Simulation summary

At the transition-state theory on ωB97M(2)//PBE0-D3(BJ) level, the gas-phase reaction GaH2(NH2) → GaH + NH3 (remark: not checked against measurements) shows a common logarithm of the unimolecular rate coefficient in the high-pressure limit (s⁻¹), 200 °C of -16.2, a common logarithm of the unimolecular rate coefficient in the high-pressure limit (s⁻¹), 300 °C of -11.0 and a common logarithm of the unimolecular rate coefficient in the high-pressure limit (s⁻¹), 400 °C of -7.3.